Compound	Symmetry	Theory	Maximum polar LO phonon wavenumber [cm⁻¹]
AlScSr2Se5	Cmc21, orthorhombic	r2SCAN and r2SCAN+rVV10	431
VZr9O20	P1, triclinic	r2SCAN+U and HSE06	783
Y2O3	R-3c	r²SCAN	624
AuAgBaGeSe4	C2, monoclinic	r2SCAN and r2SCAN+rVV10	292
SrMoB2O6	R-3, rhombohedral	r2SCAN+U and HSE06	1381
FeAlTiO5	Cmc21	r2SCAN+U and HSE06	894
C2H3MnN9O	P21/c	r2SCAN+rVV10 and HSE06	3370
AlInCaF6	P312, trigonal	r²SCAN	635
RhLi3H4	Cmcm, orthorhombic	r²SCAN	1903
epsilon-gallium(II) telluride	-	r2SCAN and r2SCAN+rVV10	203
ZrK2Ge2O7	C2/c, monoclinic	r²SCAN	901
FePSe	P21/c, monoclinic	r²SCAN	440
NiCa2F6	P42/mnm, tetragonal	r2SCAN+U and HSE06	522
ordered In0.75Ga0.25P	P-43m, cubic	r²SCAN	352
K2Na2Gd4Nb2O13	C2/c	r2SCAN and HSE06	849
CuLaSrSe2S	Cmcm, orthorhombic	r2SCAN and r2SCAN+rVV10	293
Ag5PO4Se	P4/nmm, tetragonal	r²SCAN	1029
Ru2Ba5O9Br2	P63/mmc, hexagonal	r2SCAN and HSE06	758
Ta2Zn3O8	C2/c, monoclinic	r²SCAN	816
CoLiF4	P21/c, monoclinic	r2SCAN+U and HSE06	683
NbTaO2N2	C2/m, monoclinic	r²SCAN	1025
sodium rhodanide	Pnma, orthorhombic	r²SCAN	2139
WYN3	R3c, rhombohedral	r²SCAN	851
InBa3S4Cl	I4/mcm, tetragonal	r2SCAN and r2SCAN+rVV10	379
Na2Ni3P2O10H2	C2/m, monoclinic	r2SCAN+U and HSE06	3541
Al2MgCa4Si3O14	P1, triclinic	r²SCAN	1083
Nd2O4	C2/m, monoclinic	r²SCAN	559
Zr3Lu4O12	P1, triclinic	r²SCAN	725
Te2O3F2	P-1	r2SCAN and r2SCAN+rVV10	797
Sr3Ga2S6	C2/c	r²SCAN	419
CdAg2GeS4	Pna21, orthorhombic	r²SCAN	399
Pr2SiO4(CN2)	P-1	r²SCAN	2131